DFT results

We ran r2SCAN+rVV10 on a surface W atom (bonded to 2 O and 10 W, and to Zn of the adsorbate; 1.2 Å below the adsorbate-free surface's top heavy atom) beside the adsorbed product of the step ZnEt2 → ZnEt* + Et* on W(110) slab with a p(2×1) array of O adatoms in threefold-coordinated hollows (½ monolayer) (surface coverage 0.88 nm⁻²) (remark: the product may have lower forms) and found that its shortest bond length W-O is 2.05 Å, its longest bond length W-O is 2.09 Å, its shortest bond length W-W is 2.64 Å, its longest bond length W-W is 3.22 Å and its bond length W-Zn (to the adsorbate) is 2.79 Å.